When HfOTe [P4/nmm] is calculated with LDA, the computed smallest direct gap is 1.159 eV.

When PbCd$_{4}$S$_{3}$Se$_{2}$ [C2/m] is calculated with r²SCAN0+SOC, the computed smallest direct gap is 2.711 eV.

We ran HSE06+D3 on Li2ZrCl6 [R-3] and found that its computed smallest direct gap is 5.104 eV.

We ran HSE06 on CaZn$_{4}$Se$_{4}$Te [Imm2] ([100]–[010] shear strain: +1.5%) and found that its computed smallest direct gap is 2.028 eV.